Simulation summary

CdSc2O4 in Fd-3m by DFT (r2SCAN) -> volume 13.0 Å³ per atom
Li2TiMoO6 in R3 by r2SCANh -> volume 10.4 Å³ per atom